Simulation summary

LaIr3Pt2 [P6/mmm] by GGA-PBEsol → DOS within ~0.2 eV of EF 0.817 states/eV per atom, VRH shear modulus G 103.3 GPa, E_VRH 270.1 GPa, C11 343.4 GPa, C12 176.4 GPa, C13 153.9 GPa
Zr2AlN [R-3m], on the lattice of Zr2InN by GGA-PBEsol → DOS within ~0.2 eV of EF 0.411 states/eV per atom, Fermi-surface average of vF 4.072 10⁵ m/s
ZrTa2C [Cmmm], +1% biaxial strain in the (001) plane by vdW-DF-cx → DOS within ~0.2 eV of EF 0.519 states/eV per atom, Fermi-surface average of vF 3.577 10⁵ m/s, ΔE vs. the undeformed cell 4.319 meV atom⁻¹, average in-plane normal stress (+ tensile, − compressive) 4.282 GPa
CaMgZn₂Al [I-4m2] by DFT-LDA → DOS within ~0.2 eV of EF 0.506 states/eV per atom
CaPtAu₂ [P4/mmm] by HSE → DOS within ~0.2 eV of EF 0.137 states/eV per atom, VRH shear modulus G 37.96 GPa, E_VRH 102.3 GPa, C11 159.4 GPa, C12 75.77 GPa, C13 96.13 GPa
TaTi3Si4 [Pmm2] by HSEsol → DOS within ~0.2 eV of EF 0.349 states/eV per atom
φ-AgIn₂ by r2SCAN+D4+SOC → DOS within ~0.2 eV of EF 0.373 states/eV per atom
CoNi₂ [I4/mmm], +0.5% biaxial strain in the (001) plane by DFT-LDA → DOS within ~0.2 eV of EF 1.034 states/eV per atom, Fermi-surface average of vF 3.293 10⁵ m/s, near-EF spin polarization -69.61 %, largest atomic spin magnetic moment 1.776 μB
MgHfPtZn [F-43m], +1.5% biaxial strain in the (001) plane by r²SCAN → DOS within ~0.2 eV of EF 0.426 states/eV per atom, Fermi-surface average of vF 4.501 10⁵ m/s, ΔE vs. the undeformed cell 2.568 meV atom⁻¹, average in-plane normal stress (+ tensile, − compressive) 1.785 GPa
Ti₄Rh [R-3m] by r²SCAN → DOS within ~0.2 eV of EF 0.977 states/eV per atom, ħω_p (directional average) 3.345 eV, unscreened plasma energy in the basal plane 3.474 eV, ⟨ρλ⟩ (orientational average) 11.57 10⁻¹⁶ Ω m², ρ0λ within the basal plane 10.02 10⁻¹⁶ Ω m², bulk resistivity × MFP, c direction 16.72 10⁻¹⁶ Ω m²
GaAl4N2As3 [R3m], +0.75% biaxial strain in the (0001) plane by GGA-PBEsol → DOS within ~0.2 eV of EF 0.065 states/eV per atom, ΔE vs. the undeformed cell 1.038 meV atom⁻¹, average in-plane normal stress (+ tensile, − compressive) 1.290 GPa
Ni₃AuSn₂ [P6/mmm], on the lattice of Ni3InSn2 by r²SCAN → DOS within ~0.2 eV of EF 0.569 states/eV per atom, largest atomic spin magnetic moment 0.000 μB, ħω_p (directional average) 4.580 eV, unscreened plasma energy in the basal plane 3.502 eV, Drude ħω_p (c-axis component) 6.196 eV, ⟨ρλ⟩ (orientational average) 15.37 10⁻¹⁶ Ω m²
Zn₃BN₃ [P4/mmm] by rSCAN → DOS within ~0.2 eV of EF 0.043 states/eV per atom
Ti₂In [Cmcm] by GGA-PBEsol → DOS within ~0.2 eV of EF 1.034 states/eV per atom
ScNbRuFe [F-43m] by AM05+SOC → DOS within ~0.2 eV of EF 0.280 states/eV per atom
Cu₄AgIn [Cmmm] by LDA (VWN) → DOS within ~0.2 eV of EF 0.313 states/eV per atom